Cs2SrF4 (Pbam), (010) surface by r2SCAN+rVV10 => surface energy 0.40 J/m2
NbIr3Au2 intermetallic (P-3m1) by DFT (r2SCAN) => shear modulus 87 GPa, Young's modulus 234 GPa
samarium gold silicide SmAu2Si2 (I4/mmm), (101)-oriented surface by DFT (r2SCAN) => work function 3.27 eV
KMgBi intermetallic (P63/mmc), neutral magnesium vacancy by DFT (r2SCAN) => change of the net moment by a vacancy 1.99 μB
LaGeSe3 (P21/c) by r2SCAN+rVV10 => volume 26.6 Å³/atom
Zr5CuZn3 intermetallic (I4mm) by DFT (r2SCAN) => volume 18.7 Å³/atom
Zn15SiSe6S10 (R3m), neutral zinc vacancy by r2SCAN+rVV10 => change of the net moment by a vacancy 0.00 μB
cadmium iron rhodium oxide Cd2Fe3RhO8 (R-3m) by r2SCAN+U => net magnetic moment 0.00 μB/atom